{"formula": "GdO2", "sg": "C2/m", "case": "(010) slab, 5.8 Å film", "xc": "r2SCAN", "magnetization M [μB per atom]": 2.33}
{"formula": "Nb2Te", "sg": "C2/m", "case": "S substituting for Te (site 2 of 2), 1 in 12", "xc": "HSE06", "density of electronic states g(E) within roughly 0.4 eV on either side of the Fermi level [states/eV per atom]": 0.454}
{"formula": "Sr2Ni6Sn", "sg": "C2/m", "xc": "optB86b-vdW", "remark": "doubtful: it includes the strain energy of another functional's geometry", "E_f [eV/atom]": -0.08}
{"formula": "MnFeSi4", "sg": "P4/mmm", "case": "Si-site Pb (next to 4 Mn and 1 Si), 1 in 36", "xc": "PBEsol", "density of electronic states g(E) within roughly 0.4 eV on either side of the Fermi level [states/eV per atom]": 0.529, "spin polarization around the Fermi energy [%]": -7.64, "highest spin magnetic moment among all atomic sites [Bohr magnetons]": 0.423}